r²SCAN+rVV10 gives BaGeSe4Zn in Ama2 (temperature: 300 K) a cubic anharmonic force as a percentage of the harmonic force at classical thermal displacements of 19, a percentage of the inverse lifetime of heat-carrying phonons due to four-phonon collisions of 7 and a percentage contribution of tunneling to thermal conductivity of 5. r2SCAN predicts that LaMnOSe2 in C2/m (temperature: 600 K) has a cubic anharmonic force as a percentage of the harmonic force at classical thermal displacements of 26, a percentage of the inverse lifetime of heat-carrying phonons due to four-phonon collisions of 12 and a percentage contribution of tunneling to thermal conductivity of 15. r²SCAN+rVV10 gives ScAsS3 in Pnma (at 600 K) a cubic anharmonic force as a percentage of the harmonic force at classical thermal displacements of 26, a percentage of the inverse lifetime of heat-carrying phonons due to four-phonon collisions of 12 and a percentage contribution of tunneling to thermal conductivity of 13. r²SCAN+U predicts that F7VY in P21/c (temperature: 300 K) has a cubic anharmonic force as a percentage of the harmonic force at classical thermal displacements of 18, a percentage of the inverse lifetime of heat-carrying phonons due to four-phonon collisions of 13 and a percentage contribution of tunneling to thermal conductivity of 27. r2SCAN gives O11PbTa4 in R32 (temperature: 300 K) a cubic anharmonic force as a percentage of the harmonic force at classical thermal displacements of 13, a percentage of the inverse lifetime of heat-carrying phonons due to four-phonon collisions of 20 and a percentage contribution of tunneling to thermal conductivity of 38. r2SCAN gives Gd2O3 in R-3c (temperature: 300 K) a cubic anharmonic force as a percentage of the harmonic force at classical thermal displacements of 15, a percentage of the inverse lifetime of heat-carrying phonons due to four-phonon collisions of 4 and a percentage contribution of tunneling to thermal conductivity of 3. r2SCAN predicts that Hf5Si3 in P63/mcm (temperature: 600 K) has a cubic anharmonic force as a percentage of the harmonic force at classical thermal displacements of 17, a percentage of the inverse lifetime of heat-carrying phonons due to four-phonon collisions of 13 and a percentage contribution of tunneling to thermal conductivity of 1. r²SCAN+U predicts that MoO6ScW in P-31c (temperature: 300 K) has a cubic anharmonic force as a percentage of the harmonic force at classical thermal displacements of 14, a percentage of the inverse lifetime of heat-carrying phonons due to four-phonon collisions of 3 and a percentage contribution of tunneling to thermal conductivity of 4. r2SCAN gives Al3GaO6 in R-3 (temperature: 600 K) a cubic anharmonic force as a percentage of the harmonic force at classical thermal displacements of 16, a percentage of the inverse lifetime of heat-carrying phonons due to four-phonon collisions of 6 and a percentage contribution of tunneling to thermal conductivity of 15. r2SCAN predicts that N3WY in Cmcm (temperature: 300 K) has a cubic anharmonic force as a percentage of the harmonic force at classical thermal displacements of 12, a percentage of the inverse lifetime of heat-carrying phonons due to four-phonon collisions of 3 and a percentage contribution of tunneling to thermal conductivity of 1. r²SCAN+rVV10 gives In2S2Se2Zn in P1 (temperature: 600 K) a cubic anharmonic force as a percentage of the harmonic force at classical thermal displacements of 27, a percentage of the inverse lifetime of heat-carrying phonons due to four-phonon collisions of 17 and a percentage contribution of tunneling to thermal conductivity of 3. r2SCAN gives AlBa2O6Ru in R-3m (temperature: 600 K) a cubic anharmonic force as a percentage of the harmonic force at classical thermal displacements of 21, a percentage of the inverse lifetime of heat-carrying phonons due to four-phonon collisions of 10 and a percentage contribution of tunneling to thermal conductivity of 23. r²SCAN+rVV10 gives HfS4Zr in C2/m (temperature: 300 K) a cubic anharmonic force as a percentage of the harmonic force at classical thermal displacements of 16, a percentage of the inverse lifetime of heat-carrying phonons due to four-phonon collisions of 9 and a percentage contribution of tunneling to thermal conductivity of 2. r²SCAN+U gives BaCo(PO4)2 in R-3 (at 300 K) a cubic anharmonic force as a percentage of the harmonic force at classical thermal displacements of 15, a percentage of the inverse lifetime of heat-carrying phonons due to four-phonon collisions of 6 and a percentage contribution of tunneling to thermal conductivity of 5. r2SCAN predicts that GaAl2N3 in Cm (at 600 K) has a cubic anharmonic force as a percentage of the harmonic force at classical thermal displacements of 18, a percentage of the inverse lifetime of heat-carrying phonons due to four-phonon collisions of 5 and a percentage contribution of tunneling to thermal conductivity of 1. r2SCAN predicts that PtCrSnO6 in P42nm (at 600 K) has a cubic anharmonic force as a percentage of the harmonic force at classical thermal displacements of 19, a percentage of the inverse lifetime of heat-carrying phonons due to four-phonon collisions of 5 and a percentage contribution of tunneling to thermal conductivity of 4. r2SCAN predicts that Al2GeLa2S8 in Cmc21 (temperature: 300 K) has a cubic anharmonic force as a percentage of the harmonic force at classical thermal displacements of 17, a percentage of the inverse lifetime of heat-carrying phonons due to four-phonon collisions of 5 and a percentage contribution of tunneling to thermal conductivity of 10. r²SCAN+rVV10 predicts that MoTe4W in P-6m2 (temperature: 600 K) has a cubic anharmonic force as a percentage of the harmonic force at classical thermal displacements of 19, a percentage of the inverse lifetime of heat-carrying phonons due to four-phonon collisions of 7 and a percentage contribution of tunneling to thermal conductivity of 0.00. r2SCAN predicts that AsHoSe in Pnma (temperature: 300 K) has a cubic anharmonic force as a percentage of the harmonic force at classical thermal displacements of 17, a percentage of the inverse lifetime of heat-carrying phonons due to four-phonon collisions of 9 and a percentage contribution of tunneling to thermal conductivity of 2. r2SCAN predicts that Bi2MgO6Pt in P21/c (temperature: 600 K) has a cubic anharmonic force as a percentage of the harmonic force at classical thermal displacements of 20, a percentage of the inverse lifetime of heat-carrying phonons due to four-phonon collisions of 9 and a percentage contribution of tunneling to thermal conductivity of 26. r²SCAN+rVV10 predicts that Ba4In2S5Se2 in P4/mbm (temperature: 600 K) has a cubic anharmonic force as a percentage of the harmonic force at classical thermal displacements of 28, a percentage of the inverse lifetime of heat-carrying phonons due to four-phonon collisions of 14 and a percentage contribution of tunneling to thermal conductivity of 23. r2SCAN gives Mg2Cr3VS8 in R-3m (at 600 K) a cubic anharmonic force as a percentage of the harmonic force at classical thermal displacements of 24, a percentage of the inverse lifetime of heat-carrying phonons due to four-phonon collisions of 9 and a percentage contribution of tunneling to thermal conductivity of 12. r²SCAN+rVV10 predicts that Ba3Ca3As4P2 in P-62m (at 300 K) has a cubic anharmonic force as a percentage of the harmonic force at classical thermal displacements of 21, a percentage of the inverse lifetime of heat-carrying phonons due to four-phonon collisions of 8 and a percentage contribution of tunneling to thermal conductivity of 8. r²SCAN+U predicts that CaF4V in C2/c (temperature: 300 K) has a cubic anharmonic force as a percentage of the harmonic force at classical thermal displacements of 20, a percentage of the inverse lifetime of heat-carrying phonons due to four-phonon collisions of 11 and a percentage contribution of tunneling to thermal conductivity of 21. r2SCAN gives MgCdO2 in Cm (at 600 K) a cubic anharmonic force as a percentage of the harmonic force at classical thermal displacements of 29, a percentage of the inverse lifetime of heat-carrying phonons due to four-phonon collisions of 17 and a percentage contribution of tunneling to thermal conductivity of 4. r²SCAN+rVV10 gives Ag3HfNaSe4 in P-43m (temperature: 300 K) a cubic anharmonic force as a percentage of the harmonic force at classical thermal displacements of 22, a percentage of the inverse lifetime of heat-carrying phonons due to four-phonon collisions of 42 and a percentage contribution of tunneling to thermal conductivity of 18. r2SCAN predicts that GaInS3 in P61 (temperature: 600 K) has a cubic anharmonic force as a percentage of the harmonic force at classical thermal displacements of 25, a percentage of the inverse lifetime of heat-carrying phonons due to four-phonon collisions of 13 and a percentage contribution of tunneling to thermal conductivity of 14. r2SCAN predicts that Ba2TaMoN5 in Cmc21 (at 600 K) has a cubic anharmonic force as a percentage of the harmonic force at classical thermal displacements of 21, a percentage of the inverse lifetime of heat-carrying phonons due to four-phonon collisions of 13 and a percentage contribution of tunneling to thermal conductivity of 21. r²SCAN+rVV10 gives Y2TeS2 in Immm (at 300 K) a cubic anharmonic force as a percentage of the harmonic force at classical thermal displacements of 18, a percentage of the inverse lifetime of heat-carrying phonons due to four-phonon collisions of 23 and a percentage contribution of tunneling to thermal conductivity of 2. r2SCAN gives F4La2Te in R-3m (temperature: 600 K) a cubic anharmonic force as a percentage of the harmonic force at classical thermal displacements of 23, a percentage of the inverse lifetime of heat-carrying phonons due to four-phonon collisions of 15 and a percentage contribution of tunneling to thermal conductivity of 24. r²SCAN+rVV10 predicts that Cu2HgSiTe2Se2 in Fmm2 (at 300 K) has a cubic anharmonic force as a percentage of the harmonic force at classical thermal displacements of 22, a percentage of the inverse lifetime of heat-carrying phonons due to four-phonon collisions of 30 and a percentage contribution of tunneling to thermal conductivity of 9. r2SCAN predicts that Bi2CeLi3 in P-3m1 (temperature: 600 K) has a cubic anharmonic force as a percentage of the harmonic force at classical thermal displacements of 30, a percentage of the inverse lifetime of heat-carrying phonons due to four-phonon collisions of 34 and a percentage contribution of tunneling to thermal conductivity of 6.